Simulation summary

formula	space group	case	theory	remark	result	experiment
2H-MoSe2	P63/mmc	-	HSE06	-	calculated minimum direct band gap 1.82 eV; calculated E_gap with SO coupling 1.37 eV	smallest direct gap 1.57 eV (300 K, A exciton transition energy, exciton binding not added), band gap 1.1 eV (n-type)
Ca₃Ta₂N₄	P3̄m1, no. 164	-	r²SCAN	-	V/N 14 Å3/atom	-
SrIn₂As₂	P6₃/mmc, no. 194	-	r²SCAN	-	E_form -0.8 eV atom⁻¹	-
Sc5Bi4Te	I4/m	-	r2SCAN+rVV10	-	E_form -1.0 eV atom⁻¹	-
thortveitite-type In₂Si₂O₇	-	temperature: 300	r²SCAN	-	c-axis κ_lat at 300 K from first-principles Boltzmann transport (r²SCAN) 10.67 W m⁻¹ K⁻¹	-
Ba₃LaZr₂Ti₂N₈	P4mm, no. 99	-	r2SCAN+rVV10	-	polarised reflectance contrast ΔR at 1550 nm 70 points	-
Gd₂AlSbO₇	Imma, no. 74	-	r²SCAN	without LO-TO splitting	highest Γ-point phonon frequency 770 cm-1	-
Ag2CdGeTe4	I-4	-	r2SCAN+rVV10	-	calculated energy band gap 0.4 eV	-
YAu₈Sc₇S₁₆	R3̄m, no. 166	-	r2SCANh	-	E_form -1.4 eV atom⁻¹	-
CaHf₂N₃	P3̄m1, no. 164	-	r²SCAN	-	polarised reflectance contrast ΔR at 633 nm 28 points; mean interband contribution to Im ε between 800 and 2500 nm 12.0; mean absorption cross section per unit volume of a small sphere in water at wavelengths from 700 to 1350 nm 22.0 μm² per μm³; mean absorption cross section per unit volume of a small sphere in water at wavelengths from 400 to 700 nm 17.8 μm² per μm³	-
Cu₃₇Ga₉Si₆	R3m, no. 160	-	PBEsol	-	E_form -0.1 eV atom⁻¹	-
InGa₃O₆	Cm, no. 8	-	r²SCAN	-	E_form -1.9 eV atom⁻¹	-